DFT results

Heusler VRu2Si, at 10 GPa
functional: HSE06 hybrid DFT
remark: not the ground state
volume per atom: 12.3 Å³ per atom

MnZn6CoN2 [I4/mmm]
functional: GGA-PBEsol
remark: doubtful: the cell and its end members may not have kept one structure
mixing enthalpy with respect to P4/mmm Zn3CoN and P4/mmm MnZn3N: -10.88 meV per atom